DFT results

Within r²SCAN, the V-Cr-Mn compound V2CrMn in P4/mmm is found to have a volume of 12.7 Å³/atom.
the strontium arsenide SrAs2 in Imma was studied in r2SCAN+rVV10, where its volume equals 26.2 Å³/atom.
Within r2SCAN+U, the lanthanum vanadium fluoride LaVF5 in C2/c is found to have a nearest neighbours (V–F) of 2.05 Å and a nearest neighbours (La–F) of 2.27 Å.
Within r²SCAN, the Rh-Pt-Sn compound RhPt5Sn2 in Pbam is found to have a reflectance (450 nm) of 60 %, a reflectance (550 nm) of 64 %, a reflectance (633 nm) of 64 % and a reflectance (650 nm) of 64 %.
GeNb2O6 in R3 was studied in r2SCAN shifted to the HSE06 gap, where its refractive index at long wavelengths equals 2.24, its electronic permittivity equals 5.04, its refractive index at 589 nm equals 2.34, its birefringence at long wavelengths equals 0.068, its birefringence at 589 nm equals 0.067 and its Abbe number equals 18.
NbPt in P4/mmm was studied in r²SCAN, where its nearest neighbours (Nb–Nb) equals 2.80 Å and its nearest neighbours (Pt–Pt) equals 2.80 Å.
Within r²SCAN, SrCo2Al9 in I41/amd is found to have a reflectance (450 nm) of 53 %, a reflectance (550 nm) of 58 %, a reflectance (633 nm) of 59 % and a reflectance (650 nm) of 58 %.
Within r2SCAN+rVV10 shifted to the HSE06 gap, the cesium neodymium protactinium selenide Cs2Nd2PaSe6 in C2/m is found to have a refractive index at 589 nm (perpendicular to the ab plane) of 2.15, a refractive index at 589 nm (along a) of 2.51 and a refractive index at 589 nm (along b) of 2.51.
Within r2SCAN+rVV10 shifted to the HSE06 gap, HgB2F6 in C2/c is found to have an onset of direct absorption at 1 per μm of 3.85 eV, a calculated onset above band gap of 0.11 eV, an onset of direct absorption at 10 per μm of 4.38 eV, a direct absorption at 589 nm of 0.00 per μm and an efficiency of an ideal solar cell 0.5 μm thick by direct absorption of 0.2 %.
Within r2SCAN+rVV10, Sr3PN in Pm-3m is found to have a mean Bader charge (Sr) of 1.38 e, a mean Bader charge (P) of -2.11 e and a mean Bader charge (N) of -2.03 e.
Within r²SCAN, the calcium platinum germanide Ca2PtGe2 in P4/mbm is found to have a mean Bader charge (Ca) of 1.34 e, a mean Bader charge (Pt) of -1.18 e and a mean Bader charge (Ge) of -0.75 e.
the rubidium plutonium bromide Rb2PuBr4 in C2/m was studied in r2SCAN+rVV10, where its calculated band gap equals 0.00 eV.
the molybdenum chromium boride MoCrB in Pnma was studied in r²SCAN, where its unscreened plasma energy of free electrons equals 4.36 eV, its least unscreened plasma energy over polarisations equals 4.04 eV, its sunlight absorbed by an opaque piece equals 38 %, its daylight through a 10 nm film equals 18 %, its width of hyperbolic range equals 0.00 eV and its mean interband ε2 from 800 to 2500 nm equals 51.
Mo2Co3Si in P63/mmc was studied in r²SCAN, where its plasma frequency equals 2.77 eV, its rms Fermi velocity equals 1.87 ×10⁵ m/s, its resistivity times mean free path equals 13.2 ×10⁻¹⁶ Ω m², its lowest plasma frequency equals 2.58 eV, its highest plasma frequency equals 3.11 eV and its resistivity times mean free path along best axis equals 11.2 ×10⁻¹⁶ Ω m².
Sm(BH4)3 in Fm-3c was studied in HSE06 (remark: 4f levels left out), where its calculated least direct gap equals 5.82 eV.
Within r2SCAN+U, Sr2Co(CO3)F5 in P2_1/c is found to have a hole mass (along a) of 2.7 m_e.